Crystal	System	Functional	Remark	Result
a-In2O3	In atom (bonded to 5 O; to 4 O without the defect; 2.89 Å from the defect) at interstitial H (charge -1; as a hydroxyl; nearest metals In at 2.4 Å, In at 2.6 Å, In at 2.6 Å, In at 2.9 Å and In at 2.9 Å)	LAK on r²SCAN geometries	such values missed their lab check, which had only other elements; a learned potential made the glass; it may ionize in a larger cell; metals trap two of the electrons, and in HSE06 such forms are almost never as stable as charge +1; includes a lasting rearrangement of the glass	quadrupole coupling C_Q of ¹¹⁵In -225 MHz
amorphous In-Ga-Zn oxide (In:Ga:Zn = 3:1:1)	In atom (bonded to 6 O; to 5 O without the defect; 3.85 Å from the defect) at an O vacancy (charge 0; the missing O was bonded to 2 In and 2 Zn; nearest metals In at 1.6 Å, In at 1.8 Å, Zn at 2.3 Å, Zn at 2.5 Å and Zn at 3.2 Å)	HSE06 on r²SCAN geometries	such values missed their lab check, which had only other elements; a learned potential made the glass; includes a lasting rearrangement of the glass	quadrupole coupling C_Q of ¹¹⁵In 299 MHz
amorphous In-Ga mixed oxide with a molar In-to-Ga ratio of 3:1	In atom (with a share of the trapped electrons; neighbours O at 2.11, 2.13, 2.16 and 2.40 Å; nearest metal In at 2.86 Å; 1.75 Å from the defect) at an O vacancy with one H 3.2 Å away (charge -1; as H on metal; the missing O was bonded to 4 In; the metals nearest to the vacant site are In at 1.8 Å, In at 1.8 Å, In at 2.4 Å, In at 3.8 Å and In at 3.8 Å)	HSE06 on r²SCAN geometries	such values missed their lab check, which had only other elements; a learned potential made the glass; metals trap two of the electrons, and in HSE06 such forms are almost never as stable as charge +1	quadrupole coupling C_Q of ¹¹⁵In -348 MHz; field-gradient asymmetry η 0.68
amorphous InGaZnO_x (In/Ga/Zn molar ratio 2/3/1)	In atom (bonded to 6 O; 3.97 Å from the defect) at an O vacancy with one H 3.4 Å away (charge -1; as H on metal; the missing O was bonded to 2 In, 1 Ga and 1 Zn; the metals nearest to the vacant site are In at 1.5 Å, In at 1.8 Å, In at 2.6 Å, In at 2.8 Å and Ga at 3.4 Å)	LAK on r²SCAN geometries	such values missed their lab check, which had only other elements; a learned potential made the glass; metals trap two of the electrons, and in HSE06 such forms are almost never as stable as charge +1	quadrupole coupling C_Q of ¹¹⁵In 234 MHz
amorphous In-Ga mixed oxide with a molar In-to-Ga ratio of 2:1	In atom (bonded to 5 O and 1 H; to 6 O without the defect; 2.14 Å from the defect) at an O vacancy holding one H (charge +1; as H on metal; the missing O was bonded to 4 In; nearest metals In at 2.0 Å, In at 2.3 Å, In at 2.4 Å, In at 2.5 Å and In at 3.3 Å)	r2SCAN	such values missed their lab check, which had only other elements; a learned potential made the glass; includes a lasting rearrangement of the glass	quadrupole coupling C_Q of ¹¹⁵In -166 MHz; field-gradient asymmetry η 0.79
amorphous InGaZnO_x (In/Ga/Zn molar ratio 3/2/1)	In atom (bonded to 6 O at 2.15 to 2.29 Å), defect-free, quenched sample 7	HSE06 on r²SCAN geometries	such values missed their lab check, which had only other elements; a learned potential made the glass	quadrupole coupling C_Q of ¹¹⁵In -75 MHz
amorphous In-Zn mixed oxide with a molar In-to-Zn ratio of 5:1	In atom (bonded to 5 O; 3.44 Å from the defect) at an O vacancy (charge +2; the missing O was bonded to 3 In; nearest metals In at 2.5 Å, In at 2.6 Å, In at 2.6 Å, In at 3.4 Å and In at 3.4 Å)	r2SCAN	such values missed their lab check, which had only other elements; a learned potential made the glass	quadrupole coupling C_Q of ¹¹⁵In -289 MHz; field-gradient asymmetry η 0.73
amorphous In-Ga-Zn oxide (In:Ga:Zn = 2:1:2)	In atom (bonded to 4 O; to 5 O without the defect; 2.59 Å from the defect) at interstitial H (charge -1; as a hydroxyl; nearest metals In at 2.6 Å, In at 2.7 Å, Ga at 2.7 Å, In at 2.8 Å and In at 3.0 Å)	LAK on r²SCAN geometries	such values missed their lab check, which had only other elements; a learned potential made the glass; it may ionize in a larger cell; metals trap two of the electrons, and in HSE06 such forms are almost never as stable as charge +1; includes a lasting rearrangement of the glass; the sign means little, as η is near 1	quadrupole coupling C_Q of ¹¹⁵In -159 MHz
amorphous InGaZnO_x (In/Ga/Zn molar ratio 5/1/3)	In atom (bonded to 5 O; to 6 O without the defect; 2.67 Å from the defect) at interstitial H (charge -1; as a hydroxyl; nearest metals Ga at 2.3 Å, Zn at 2.4 Å, In at 2.7 Å, Zn at 2.8 Å and In at 2.9 Å)	r2SCAN	such values missed their lab check, which had only other elements; a learned potential made the glass; it may ionize in a larger cell; metals trap two of the electrons, and in HSE06 such forms are almost never as stable as charge +1; includes a lasting rearrangement of the glass; the sign means little, as η is near 1	quadrupole coupling C_Q of ¹¹⁵In 192 MHz; field-gradient asymmetry η 0.98
amorphous InGaZnO_x (In/Ga/Zn molar ratio 1/4/1)	In atom (bonded to 6 O; 3.93 Å from the defect) at an O vacancy (charge 0; the missing O was bonded to 2 Ga; nearest metals Ga at 1.7 Å, Ga at 1.7 Å, Zn at 2.7 Å, Ga at 2.9 Å and Zn at 3.1 Å)	LAK on r²SCAN geometries	such values missed their lab check, which had only other elements; a learned potential made the glass	quadrupole coupling C_Q of ¹¹⁵In 104 MHz
amorphous In-Zn mixed oxide with a molar In-to-Zn ratio of 2:1	In atom (bonded to 5 O and 1 H; to 6 O without the defect; 2.20 Å from the defect) at an O vacancy holding one H (charge +1; as H on metal; the missing O was bonded to 4 In; nearest metals In at 2.1 Å, In at 2.2 Å, In at 2.4 Å, In at 2.8 Å and Zn at 3.7 Å)	HSE06 on r²SCAN geometries	such values missed their lab check, which had only other elements; a learned potential made the glass; the structure isn't a minimum in HSE06	quadrupole coupling C_Q of ¹¹⁵In 315 MHz
amorphous In-Ga-Zn oxide (In:Ga:Zn = 2:1:3)	In atom (bonded to 5 O; to 4 O without the defect; 2.52 Å from the defect) at interstitial H (charge -1; as a hydroxyl; nearest metals In at 2.5 Å, In at 2.5 Å, Zn at 2.9 Å, In at 2.9 Å and Zn at 3.0 Å)	HSE06 on r²SCAN geometries	such values missed their lab check, which had only other elements; a learned potential made the glass; metals trap two of the electrons, and in HSE06 such forms are almost never as stable as charge +1; includes a lasting rearrangement of the glass	quadrupole coupling C_Q of ¹¹⁵In -146 MHz